Simulation summary

1. Mo at the Σ3 (111)[1-10] symmetric tilt grain boundary (coherent twin) in fcc Cu, substituting for Cu, 3.01 solute atoms per nm²: LAK + Landauer transport (remark: the same calculation in r2SCAN missed its lab check on pure metals' clean boundaries; the solute hardly binds there; the solute's site lies off the boundary plane; may not be converged) RA_doped − RA_clean 0.881 fΩ m², RA product 0.907 fΩ m², mean electron reflectivity 50.3 %, Landauer conductance per unit area 0.5546 ×10¹⁵ S/m²
2. substitutional Ru on the Al site at the Σ5(310)[001] symmetric tilt grain boundary of CsCl-type NiAl, with 3.86 solute atoms per square nanometre: r²SCAN + Landauer transport (remark: this method missed its lab check on pure metals' clean boundaries; the solute changed the boundary's structure; may not be converged) RA_doped − RA_clean 0.294 fΩ m², RA product 0.869 fΩ m², mean electron reflectivity 46.5 %, Landauer conductance per unit area 0.5352 ×10¹⁵ S/m²
3. Al-doped Σ5 (310)[001] symmetric tilt grain boundary in bcc Mo, on Mo sites, solute coverage 3.19 atoms/nm²: LAK + Landauer transport (remark: the same calculation in r2SCAN missed its lab check on pure metals' clean boundaries; may not be converged) RA_doped − RA_clean 0.341 fΩ m², RA product 1.04 fΩ m², mean electron reflectivity 55.3 %, Landauer conductance per unit area 0.5292 ×10¹⁵ S/m²
4. Mn-decorated Σ11 (113)[1-10] STGB of FCC Rh, on Rh sites, solute coverage 8.35 atoms/nm²: LDA + Landauer transport (remark: the same calculation in r2SCAN missed its lab check on pure metals' clean boundaries; what a magnetic solute adds depends strongly on the functional; may not be converged) RA_doped − RA_clean 0.203 fΩ m², RA product 0.404 fΩ m², mean electron reflectivity 48.7 %, Landauer conductance per unit area 1.205 ×10¹⁵ S/m²
5. O atom occupying a grain-boundary interstice in hcp Ru, asymmetric 86° boundary, (8 -9 1 5)/(4 -3 -1 -15), site ranked 74 of 143 by stability with a machine-learned interatomic potential (1 = most stable), 0.97 solute atoms/nm²: LAK + Landauer transport (remark: the same calculation in r2SCAN missed its lab check on pure metals' clean boundaries) RA_doped − RA_clean 0.033 fΩ m², RA product 0.855 fΩ m², mean electron reflection probability for incidence from the (8 -9 1 5) grain 55.5 %, mean electron reflection probability for incidence from the (4 -3 -1 -15) grain 61.4 %, Landauer conductance per unit area 0.6832 ×10¹⁵ S/m²
6. Cu-decorated Σ9 [1-10] (221) symmetrical tilt GB in CsCl-type RuAl (Cu on Ru sites), with 1.25 solute atoms per square nanometre: r²SCAN + Landauer transport (remark: this method missed its lab check on pure metals' clean boundaries; may not be converged) RA_doped − RA_clean 0.217 fΩ m², RA product 1.07 fΩ m², mean electron reflectivity 59.5 %, Landauer conductance per unit area 0.5579 ×10¹⁵ S/m²